Computed values

- TiNbCo2NiAl [C2/m]: PBEsol density of states within about 0.4 eV of the Fermi level 0.927 states/eV per atom, highest zone-centre vibration of the computed cell 390.1 cm⁻¹
- Mg<sub>4</sub>Au<sub>4</sub>Al<sub>3</sub>Ga intermetallic [P-43m]: TM density of states within about 0.4 eV of the Fermi level 0.382 states/eV per atom
- titanium platinum germanide TiPtGe [P-6m2]: LDA density of states within about 0.4 eV of the Fermi level 0.595 states/eV per atom
- V2CrW3Pt6 [C2/m]: PBEsol (remark: not the ground state) density of states within about 0.4 eV of the Fermi level 0.817 states/eV per atom, spin polarisation near the Fermi level 5.90 %, shear modulus (Hill average) 157.8 GPa, Young's modulus (Hill average) 400.3 GPa, highest zone-centre vibration of the computed cell 246.1 cm⁻¹, largest spin moment on one atom 1.587 μB